Calculated properties

Compound & Space group & System & Method & Theoretical largest gap near E$_{F}$ [eV] & Theoretical energy of the lowest unoccupied state relative to the highest occupied state [eV] & experiment \\
\hline
3C-SiC & F$\bar{4}$3m & - & MS-B86bl & 1.513 & 1.513 & band gap 2.2 eV (3C, 298 K) \\
KNaGeO$_{3}$ & Pna2$_{1}$ & neutral O monovacancy (V$_\text{O}$) (site 1 of 3), supercell of 48 atoms & r²SCAN & 3.495 & 3.495 & - \\